First-principles data

[HSE] trigonal Ba3TiSn2O9 in P-3m1: elastic stiffness c33 = 318.2 GPa, elastic stiffness c44 = 102.6 GPa, Poisson's ratio from the Hill-averaged bulk and shear moduli = 0.238, polycrystalline P-wave velocity = 6.704 km s⁻¹, transverse elastic wave velocity in the polycrystal = 3.929 km s⁻¹, elastic Debye temperature θD = 544.5 K
[GGA-PBEsol] tetragonal Ba2SrCaCu in P4/mmm: elastic stiffness c33 = 29.04 GPa, elastic stiffness c44 = 9.96 GPa, polarization-averaged intraband plasma energy = 2.356 eV, basal-plane Drude plasma energy ħω_p = 2.306 eV, Drude plasma energy ħω_p along the c axis = 2.451 eV, orientationally averaged ρλ figure of merit = 32.44 10⁻¹⁶ Ω m²
[GGA-PBEsol] rhombohedral Sc2ZrN2 in R-3m: elastic stiffness c33 = 254.3 GPa, elastic stiffness c44 = 10.56 GPa, basal-plane Drude plasma energy ħω_p = 2.992 eV, orientationally averaged ρλ figure of merit = 30.23 10⁻¹⁶ Ω m², bulk resistivity × MFP, basal plane = 23.71 10⁻¹⁶ Ω m², ρ × λ parallel to the c axis = 67.12 10⁻¹⁶ Ω m²
[GGA-PBEsol] trigonal Ba2Pt3 in P-3m1: elastic stiffness c33 = 25.55 GPa, elastic stiffness c44 = 1.89 GPa, highest zone-center phonon frequency of the computed cell = 169.3 cm^-1, Poisson's ratio from the Hill-averaged bulk and shear moduli = 0.295